Simulation summary

Crystal  Case  Method  Remark  Arrhenius E_des for intact molecular desorption at 250 °C [eV]  log10(k_des/s⁻¹) for molecular desorption at 150 °C  log10(k_des/s⁻¹) for molecular desorption at 250 °C  log10(k_des/s⁻¹) for molecular desorption at 350 °C  log10(k_des/s⁻¹) for molecular desorption at 450 °C
a-HfO₂ (6.7 OH/nm²)  H2O adsorbed on a full inhibitor layer of trimethoxy(phenyl)silane (bound by SiPh(OMe)3 + H* → SiC8H11O2* + CH4O; 2.5 per nm²), supercell area of 1.19 nm²  transition-state theory on rev-vdW-DF2//r2SCAN+rVV10  r2SCAN+rVV10 missed its lab check on layers' densities and losses; one patch of a glass that a learned potential made  0.48  10.8  11.9  12.6  13.1